Simulation summary

Ag2ZnSiO4 (Pc, monoclinic) was studied in DFT-r2SCAN, where its average on-site force constant of Ag equals 51 N/m, its average on-site force constant of Zn equals 179 N/m, its average on-site force constant of Si equals 674 N/m and its average on-site force constant of O equals 269 N/m. Within r2SCAN+rVV10, Sr4Bi2O (I4mm) is found to have an average on-site force constant of Sr of 70 N/m, an average on-site force constant of Bi of 68 N/m and an average on-site force constant of O of 80 N/m. Within DFT-r2SCAN, sperrylite (platinum diarsenide) is found to have an average on-site force constant of Pt of 274 N/m and an average on-site force constant of As of 224 N/m. Within DFT-r2SCAN, Gd2OS2 (P2_1/c, monoclinic) is found to have an average on-site force constant of Gd of 162 N/m, an average on-site force constant of O of 153 N/m and an average on-site force constant of S of 104 N/m. Ca10(PO4)6S (P-3, trigonal) was studied in DFT-r2SCAN, where its average on-site force constant of Ca equals 119 N/m, its average on-site force constant of P equals 1026 N/m, its average on-site force constant of O equals 329 N/m and its average on-site force constant of S equals 90 N/m. Within DFT-r2SCAN, Mg4SnGe (R-3m, rhombohedral) is found to have an average on-site force constant of Mg of 66 N/m, an average on-site force constant of Sn of 112 N/m and an average on-site force constant of Ge of 89 N/m. Within DFT-r2SCAN, AgRh(PO4)2 (P-1, triclinic) is found to have an average on-site force constant of Ag of 154 N/m, an average on-site force constant of Rh of 591 N/m, an average on-site force constant of P of 809 N/m and an average on-site force constant of O of 319 N/m. CdI2-type titanium dichloride was studied in r2SCAN+U+rVV10, where its average on-site force constant of Ti equals 130 N/m and its average on-site force constant of Cl equals 85 N/m. Within r2SCAN+U, YMn3Al4O12 (Im-3) is found to have an average on-site force constant of Y of 167 N/m, an average on-site force constant of Mn of 327 N/m, an average on-site force constant of Al of 321 N/m and an average on-site force constant of O of 257 N/m. Within r2SCAN+U, Ti7O13 (P-1) is found to have an average on-site force constant of Ti of 301 N/m and an average on-site force constant of O of 202 N/m. In2Te2S (Imm2) was studied in r2SCAN+rVV10, where its average on-site force constant of In equals 129 N/m, its average on-site force constant of Te equals 101 N/m and its average on-site force constant of S equals 112 N/m. NiGa2TeO6 (C2/c, monoclinic) was studied in r2SCAN+U, where its average on-site force constant of Ni equals 184 N/m, its average on-site force constant of Ga equals 355 N/m, its average on-site force constant of Te equals 345 N/m and its average on-site force constant of O equals 228 N/m. CuCrHfS4 (Cm, monoclinic) was studied in DFT-r2SCAN, where its average on-site force constant of Cu equals 72 N/m, its average on-site force constant of Cr equals 161 N/m, its average on-site force constant of Hf equals 173 N/m and its average on-site force constant of S equals 145 N/m. Sc4OsCl4 (C2/c, monoclinic) was studied in DFT-r2SCAN, where its average on-site force constant of Sc equals 129 N/m, its average on-site force constant of Os equals 257 N/m and its average on-site force constant of Cl equals 65 N/m. CsB3H8 (cesium octahydrotriborate) (Cmcm, orthorhombic) was studied in DFT-r2SCAN, where its average on-site force constant of Cs equals 24 N/m, its average on-site force constant of B equals 460 N/m and its average on-site force constant of H equals 144 N/m. LaTaN3 (Cm) was studied in DFT-r2SCAN, where its average on-site force constant of La equals 185 N/m, its average on-site force constant of Ta equals 418 N/m and its average on-site force constant of N equals 237 N/m. Within DFT-r2SCAN, La2Zr2O7 (lanthanum zirconate) (C2/m, monoclinic) is found to have an average on-site force constant of La of 209 N/m, an average on-site force constant of Zr of 446 N/m and an average on-site force constant of O of 172 N/m. Within r2SCAN+rVV10, Si(SO4)2 (C2/m, monoclinic) is found to have an average on-site force constant of Si of 492 N/m, an average on-site force constant of S of 1252 N/m and an average on-site force constant of O of 404 N/m. YScTeO6 (P-31c, trigonal) was studied in DFT-r2SCAN, where its average on-site force constant of Y equals 177 N/m, its average on-site force constant of Sc equals 275 N/m, its average on-site force constant of Te equals 759 N/m and its average on-site force constant of O equals 221 N/m. Within r2SCAN+rVV10, Lu(OH)2Cl (P21/m) is found to have an average on-site force constant of Lu of 231 N/m, an average on-site force constant of O of 393 N/m, an average on-site force constant of H of 275 N/m and an average on-site force constant of Cl of 70 N/m. B2 NiSi (Pm-3m) was studied in DFT-r2SCAN, where its average on-site force constant of Ni equals 86 N/m and its average on-site force constant of Si equals 131 N/m. ZnScAlO4 (Imma, orthorhombic) was studied in DFT-r2SCAN, where its average on-site force constant of Zn equals 153 N/m, its average on-site force constant of Sc equals 317 N/m, its average on-site force constant of Al equals 276 N/m and its average on-site force constant of O equals 228 N/m. Cu2ZnSnTe3Se (Cm, monoclinic) was studied in r2SCAN+rVV10, where its average on-site force constant of Cu equals 70 N/m, its average on-site force constant of Zn equals 83 N/m, its average on-site force constant of Sn equals 148 N/m, its average on-site force constant of Te equals 126 N/m and its average on-site force constant of Se equals 124 N/m. LiBiPd2O4 (P4/nmm, tetragonal) was studied in DFT-r2SCAN, where its average on-site force constant of Li equals 81 N/m, its average on-site force constant of Bi equals 205 N/m, its average on-site force constant of Pd equals 346 N/m and its average on-site force constant of O equals 212 N/m. pyrochlore dysprosium titanate was studied in DFT-r2SCAN, where its average on-site force constant of Dy equals 200 N/m, its average on-site force constant of Ti equals 286 N/m and its average on-site force constant of O equals 198 N/m. Within DFT-r2SCAN, fcc copper is found to have an average on-site force constant of Cu of 120 N/m. Zn2VN3 (Cmc2_1, orthorhombic) was studied in DFT-r2SCAN, where its average on-site force constant of Zn equals 142 N/m, its average on-site force constant of V equals 539 N/m and its average on-site force constant of N equals 264 N/m. InIrO4 (P21/c) was studied in DFT-r2SCAN, where its average on-site force constant of In equals 253 N/m, its average on-site force constant of Ir equals 643 N/m and its average on-site force constant of O equals 240 N/m. Within DFT-r2SCAN, KCO2N3 (P2_1/c, monoclinic) is found to have an average on-site force constant of K of 29 N/m, an average on-site force constant of C of 909 N/m, an average on-site force constant of O of 385 N/m and an average on-site force constant of N of 678 N/m. Ca2MgRuO6 (P21/c) was studied in DFT-r2SCAN, where its average on-site force constant of Ca equals 107 N/m, its average on-site force constant of Mg equals 165 N/m, its average on-site force constant of Ru equals 617 N/m and its average on-site force constant of O equals 183 N/m. Within DFT-r2SCAN, Mg2GeSe4 (Pnma) is found to have an average on-site force constant of Mg of 66 N/m, an average on-site force constant of Ge of 222 N/m and an average on-site force constant of Se of 115 N/m. TeSe3O (P1, triclinic) was studied in r2SCAN+rVV10, where its average on-site force constant of Te equals 236 N/m, its average on-site force constant of Se equals 109 N/m and its average on-site force constant of O equals 177 N/m.